Simulation summary

| compound | case | theory | remark | result |
|---|---|---|---|---|
| silanol-terminated SiO₂ (α-cristobalite, (101) face) with 4.9 single ≡Si–OH sites per nm² | surface O atom (bonded to Si, and to Hf of the adsorbate; 0.1 Å above the adsorbate-free surface's top heavy atom) beside the adsorbed product of the step O-Hf(MeCp)2(OMe)* + H2O → O-Hf(MeCp)2(OH)* + MeOH (earlier: Hf(MeCp)2Me(OMe) binds at O-H and loses Me as CH4), surface coverage 0.61 nm⁻² | PBEsol ΔSCF on r2SCAN+rVV10 geometries | its lab check passed, but had no case like this; the product may have lower forms | EB(O 1s) (adsorbate-free surface E_vac = 0, calibrated to one experimental line) 536.55 eV; ΔBE(O 1s) vs. the substrate peak -1.39 eV |
| a-Al₂O₃ with OH coverage of 7.2 nm⁻² | O atom (bonded to C, and to Al of the surface) of intact adsorbed benzaldehyde, surface coverage 0.90 nm⁻² | HSE06 ΔSCF on r2SCAN+rVV10 geometries | its lab check passed, but had no case like this; one small patch, and a learned potential made the glass; the surface is metastable, as it has a lower form; less sure, as electrons probably drifted into a level that the hole pulls down | EB(O 1s) (adsorbate-free surface E_vac = 0, calibrated to one experimental line) 538.01 eV; ΔBE(O 1s) vs. the substrate peak 2.02 eV |
| clean monoclinic HfO₂(1̄11) surface | surface O atom (bonded to H and 2 Hf; donating an H bond to O; 0.1 Å above the adsorbate-free surface's top heavy atom) beside reacted H2O (split into OH (on Hf) and H (on O)), surface coverage 0.76 nm⁻² | r2SCAN ΔSCF on r2SCAN+rVV10 geometries | its lab check passed, but had no case like this; other products may be lower | EB(O 1s) (adsorbate-free surface E_vac = 0, calibrated to one experimental line) 536.47 eV; ΔBE(O 1s) vs. the substrate peak 0.98 eV; O 1s initial-state shift vs. the substrate line 0.04 eV; final-state contribution to the O 1s core-level shift relative to the substrate peak 0.94 eV |
| pristine surface of amorphous InGaZnO₄ | O atom (bonded to C) of intact adsorbed CoCp(CO)2, surface coverage 0.86 nm⁻² | r2SCAN ΔSCF on r2SCAN+rVV10 geometries | its lab check passed, but had no case like this; one small patch, and a learned potential made the glass; a bond of the surface opens | EB(O 1s) (adsorbate-free surface E_vac = 0, calibrated to one experimental line) 539.17 eV; ΔBE(O 1s) vs. the substrate peak 3.13 eV; O 1s initial-state shift vs. the substrate line 2.27 eV; final-state contribution to the O 1s core-level shift relative to the substrate peak 0.86 eV |